Crystal  Case  Functional  Remark  Stable charge state q at E<sub>F</sub> = E<sub>V</sub> (amorphous InGaZn<sub>4</sub>O<sub>7</sub>) [e]  Stable charge state with the Fermi level at the conduction band minimum of a-InGaZn<sub>4</sub>O<sub>7</sub> [e]
O vacancy near the amorphous Al<sub>2</sub>O<sub>3</sub>/amorphous InGaZn<sub>4</sub>O<sub>7</sub> interface  d = 0.4 Å from interface 2 into a-Al<sub>2</sub>O<sub>3</sub>, first shell 2 Al / 1 In  TASK  one site in one model; shallow levels aren't counted; a nearby site is lower; a lower state of another sort isn't counted; includes a wider rearrangement of the stack; a lower structure may be missing  2  0.00